Calculated properties

Task: estimate the DFT (PBEsol) result for MgZn3O4 (P3m1).
Answer: lattice constant a 3.250 Å, lattice constant c 20.75 Å, density 4.977 g/cm³ and mean distance to the nearest neighbour 1.973 Å

Task: estimate the DFT (PBEsol) result for LiNiOS (R3m) (at 8 GPa).
Answer: lattice constant a 2.982 Å, lattice constant c 15.79 Å, density 4.660 g/cm³, mean distance to the nearest neighbour 2.019 Å, shortest distance from Ni to its first shell of neighbours 2.042 Å and longest distance from Ni to its first shell of neighbours 2.163 Å